crystal  case  theory  remark  surface stress along the cell's 5.34 Å edge (positive if tensile) [N/m]  surface stress perpendicular to the cell's 5.34 Å edge (positive if tensile) [N/m]  magnitude of the shear surface stress along the cell's 5.34 Å edge [N/m]
6-cation-layer unsupported (112) slab of anatase TiO$_{2}$ (space group I41/amd)  adsorbate density 4 H$_{2}$O/29 Å² on each face  r²SCAN+rVV10  not checked against measurements  0.43  0.46  0.00
a free-standing (100) film of 8 cation layers cut from tetragonal (P42/nmc) Hf0.5Zr0.5O2  indexed on a 3.6 × 3.6 × 5.2 Å cell, Hf and Zr in alternate planes, at +3% biaxial strain, bare  r²SCAN+rVV10  not checked against measurements; it may have no barrier to the lower form; only metastable  1.05  0.63  0.74